Calculated properties

Ba₂CdAs₂ [Ibam, no. 72]
functional: r²SCAN
calculated direct gap E_g,dir: 1.153 eV

selenium dioxide [Pmc2₁, no. 26], biaxially strained by +2% in the (010) plane
functional: DSH
calculated direct gap E_g,dir: 6.617 eV
median optical transition energy: 10.23 eV

LiTiRhGe [F4̄3m, no. 216], lattice fixed to that of LiHfRhGe
functional: TASK
calculated direct gap E_g,dir: 1.871 eV

Ba₂BiAsO₆ [Fm3̄m, no. 225]
functional: rMS-RPBEl
calculated direct gap E_g,dir: 2.384 eV